Computed values

DFT-HSE06 run on Cu2MnPt in I4/mmm, Ga_Cu, Ga doping level: 10% finished: near-Fermi-level density of states (DOS, window half-width ≈ 0.4 eV) = 0.260 states/eV per atom, spin polarisation near the Fermi level = -14.18 %, total magnetic moment per cell = 22.35 Bohr magnetons, maximum site-projected spin moment = 4.367 Bohr magnetons
mBEEF run on Co2GePt2Si in P4mm finished: near-Fermi-level density of states (DOS, window half-width ≈ 0.4 eV) = 0.491 states/eV per atom, spin polarisation near the Fermi level = -63.71 %, maximum site-projected spin moment = 1.024 Bohr magnetons
DFT-HSE06 run on Mg2Pd3Pt in Cmmm, neutral B_i, simulation box of 36 atoms finished: near-Fermi-level density of states (DOS, window half-width ≈ 0.4 eV) = 0.289 states/eV per atom
DFT-HSE06 run on AlBaSnZn2 in I4mm, Ga_Al, sublattice concentration 1/5 finished: near-Fermi-level density of states (DOS, window half-width ≈ 0.4 eV) = 0.284 states/eV per atom
DFT-PBEsol run on AlC2Zr3 MAX phase in P63/mmc, Mo_Al, sublattice concentration 1/6 finished: near-Fermi-level density of states (DOS, window half-width ≈ 0.4 eV) = 0.359 states/eV per atom
DFT-PBEsol run on Cr3V13 in Amm2, neutral vanadium-on-Cr antisite (next to 1 Cr and 7 V), simulation box of 32 atoms finished: near-Fermi-level density of states (DOS, window half-width ≈ 0.4 eV) = 1.421 states/eV per atom
r2SCAN+D3(BJ) run on La7Pt4Ru in Cm, neutral Pt_La (site 6 of 7), simulation box of 36 atoms finished: near-Fermi-level density of states (DOS, window half-width ≈ 0.4 eV) = 0.664 states/eV per atom
r2SCAN+rVV10 run on GaNiV in P63/mmc finished: near-Fermi-level density of states (DOS, window half-width ≈ 0.4 eV) = 0.985 states/eV per atom
DFT-PBEsol run on Ba2Rh in P42/mnm, neutral Ba_i, simulation box of 24 atoms finished: near-Fermi-level density of states (DOS, window half-width ≈ 0.4 eV) = 0.758 states/eV per atom
BEEF-vdW run on Hf2Te6Ti in P-3m1 finished: near-Fermi-level density of states (DOS, window half-width ≈ 0.4 eV) = 0.373 states/eV per atom
DFT-r2SCAN run on MoRh2Zr3 in P-3m1, Au_Rh (site 1 of 3), sublattice concentration 1/12 finished: near-Fermi-level density of states (DOS, window half-width ≈ 0.4 eV) = 0.559 states/eV per atom
DFT-r2SCAN run on AuCu4Sn in F-43m, Si substituting for Sn, 1 in 4 finished: near-Fermi-level density of states (DOS, window half-width ≈ 0.4 eV) = 0.330 states/eV per atom